Simulation summary

formula; space group; system; method; remark; result
AlTiN2; I41/amd; vacancy-assisted diffusion of substitutional Ir on N sites, an ordered alloy; r²SCAN; -; "Bader charge of Ir (in the lowest state) -2.56 e; magnetic moment of Ir (in the lowest state) 0.01 μB; relaxation volume (in the lowest state) 18.4 Å³; shortest Ir-Al distance (in the lowest state) 2.17 Å; shortest Ir-Ti distance (in the lowest state) 2.27 Å; shortest Ir-N distance (in the lowest state) 2.40 Å"
NbB2; P6/mmm; Ir diffusion via vacancies, on Nb's site, paired with a vacancy of Nb; r²SCAN; -; "Bader charge of Ir (at the transition state) -0.57 e; magnetic moment of Ir (at the transition state) 0 μB; relaxation volume (at the transition state) 4.3 Å³; shortest Ir-B distance (at the transition state) 2.11 Å; shortest Ir-Nb distance (at the transition state) 2.68 Å"
TiSi; Pnma; Ir on Ti's site; r²SCAN; -; "Bader charge of Ir -1.17 e; magnetic moment of Ir 0 μB; relaxation volume -2.5 Å³; shortest Ir-Si distance 2.50 Å; shortest Ir-Ti distance 3.20 Å"
Ir_i in amorphous LaAlO3; -; charge +1, mean over cells; r²SCAN; a learned potential made the glass; "Bader charge of Ir (at the start of migration) 0.43 e; net spin moment (at the start of migration) 0.0 μB; distance from Ir to its nearest atom (at the start of migration) 2.02 Å; strain energy of the glass (at the start of migration) 2.17 eV"